Simulation summary

VGaF3 [Pm-3m], +1% biaxial strain in the (001) plane by HSE06 -> computed band gap 1.83 eV
AlVNb₂O₈ [Cm], (110)-layered antiferromagnetic order by PBEsol -> net spin moment 0.00 μB per atom